Computed values

formula, system, method, ionization energy [eV]
orthorhombic CsReO4, "(101)-oriented surface, top layer O, then O, Re, O, ReO2, 2 O and Cs, from the bulk band edges", HSE06, 9.7